ωB97X-D3(BJ) gives the transition state of the gas-phase ligand exchange SnCl2 + GeH4 → SnHCl + GeH3Cl (singlet path) a length of the Sn-Cl bond being cleaved of 2.57 angstrom, a Mayer bond order of the breaking Sn–Cl bond of 0.55, a length of the Ge-H bond being cleaved of 1.89 angstrom, a Mayer bond order of the breaking Ge–H bond of 0.35, an interatomic distance R(Sn-H) of the incipient bond of 1.86 angstrom and a Mayer bond order of the developing tin–hydrogen bond of 0.56.